First-principles data

hydroxylated monoclinic HfO$_{2}$($\bar{1}$11) with 2.3 terminal and 2.3 bridging OH/nm², reaction O-H* + SiH3(NSi2H6) → O-SiH3* + disilazane (first ligand exchange), 1.31 nm² simulation cell
functional: r2SCAN+rVV10
remark: not checked against measurements
reaction energy from separated reactants to separated products, best site found: -0.82 eV

perovskite-type BiScO$_{3}$, R3c phase, no external stress, a ≤ b ≤ c in pseudocubic notation
functional: r2SCAN+rVV10
remark: this method missed its lab check; the cell is polar, so this may be a frozen ferroelectric's response
soft-mode frequency (E ∥ a): 76 cm⁻¹
wavenumber of the soft transverse optical phonon polarised along b: 76 cm⁻¹
soft-mode frequency along the c axis: 76 cm⁻¹
proportion of the ionic dielectric response along a arising from the soft phonon: 0.22
soft-mode fraction of the ionic dielectric tensor component ε$_{ion}$,bb: 0.22
fraction of the c-axis ionic permittivity due to the soft mode: 0.30

H + Sc system (two neutral atoms in free space), lowest electronic state obtained, classical binary collision, repulsive part of the potential only, energy in the centre-of-mass frame
functional: scalar-relativistic Hartree-Fock
remark: not checked against measurements
transport cross section at 100 eV: 0.817 Å²
transport cross section at 300 eV: 0.356 Å²
transport cross section at 1000 eV: 0.107 Å²
transport cross section at 3000 eV: 0.0282 Å²

a-SiO$_{2}$ with an OH site density of 4.1 sites/nm², reaction O-H* + AsH3 → O-AsH2* + H2, 1.45 nm² periodic slab model
functional: r2SCAN+rVV10
remark: one patch of a glass that a learned potential made; the slab has a lower form
length of the As-O bond created by the reaction, measured in the product: 1.83 angstrom

diamond cubic Si in Fd$\bar{3}$m, Ta interstitial defect, charge -1, atom: Si with 4 Si at 2.34 to 2.42 Å and 1 Ta at 2.77 Å, 2.8 Å from the defect
functional: HSE06 ΔSCF on r2SCAN geometries
remark: such values missed their lab check; one k-point can split like atoms by about 0.3 eV; the frozen core may make Si's shifts 10 to 20% too large
ΔE$_{B}$(Si 2p) relative to the perfect crystal: -0.37 eV

SnAgSc in P$\bar{6}$2m, geometry optimized at the r²SCAN level
functional: r²SCAN
ballistic conductance per unit area across the (0001) plane: 0.142 ×10¹⁵ S/m²
ballistic conductance per unit area across the (10$\bar{1}$0) plane: 0.0878 ×10¹⁵ S/m²
ballistic conductance per unit area across the (11$\bar{2}$0) plane: 0.0854 ×10¹⁵ S/m²
ballistic conductance per unit area across the (10$\bar{1}$1) plane: 0.130 ×10¹⁵ S/m²

CCHO* dissociation to CCO* + H* at the (321) surface of molybdenum
functional: RPBE//rev-vdW-DF2
E$_{TS}$ − E$_{IS}$, with the adsorbed reactant as initial state: 0.84 eV

β-Si3N4 in P63/m, Zn on Si's site, in its lowest form at each charge
functional: HSE06
remark: the supercell may bias an open shell's anisotropy; not checked against measurements
slope of the defect formation energy versus biaxial strain in the (001) plane (tensile positive) for charge state 0: -246 meV/%
rate of change of the formation energy with uniaxial-stress tensile strain along [100], q = 0, lowest value over orientations: -136 meV/%
dE_f/dε for uniaxial stress ∥ [100] (ε > 0 in tension, q = 0, max. over orientations): -15 meV/%

surface reaction C$_{2}$H$_{2}$* → CHC* + H* on the Si-terminated PtSi(011) surface (axes b < a < c)
functional: r2SCAN+rVV10//rev-vdW-DF2
remark: the same calculation in rev-vdW-DF2 missed its lab check
E$_{TS}$ − E$_{IS}$, with the adsorbed reactant as initial state: 2.38 eV
apparent activation energy relative to the gas-phase reactant: -0.22 eV

the reaction BH2F* → BH2* + F* on Ru(0001)
functional: harmonic transition-state theory on rev-vdW-DF2
remark: this method missed its lab check on barriers
log10 of the reverse rate constant in s⁻¹ at 300 °C, per site at unit coverages: 9.0
log10 γ at 300 °C, γ = reaction probability per gas-surface collision: 0.0

TiSi$_{2}$ in Fddd, Nb at the Ti position, lattice parameters ordered a < b < c
functional: r²SCAN
remark: not checked against measurements
E$_{f}$ − E$_{f}$,min for Nb sites, Ti-rich limit bounded by zero native defect formation energy: 0.00 eV
E$_{f}$ − E$_{f}$,min for Nb sites, Si-rich limit bounded by zero native defect formation energy: 0.00 eV
formation energy above that of the most favorable Nb site, for chemical potentials at the middle of their allowed range: 0.00 eV

gaseous MoBr2(CO)2, name: dibromodicarbonylmolybdenum
functional: ωB97M-V//ωB97X-D3(BJ)
proportion of Mo 4d character in the extra electron's orbital in the optimised anion structure: 48 %
proportion of O 2p character in the extra electron's orbital in the optimised anion structure: 17 %
proportion of Br 4p character in the extra electron's orbital in the optimised anion structure: 17 %
proportion of C 2p character in the extra electron's orbital in the optimised anion structure: 14 %
√⟨r²⟩ of the excess-electron orbital at the anion's equilibrium structure: 2.0 angstrom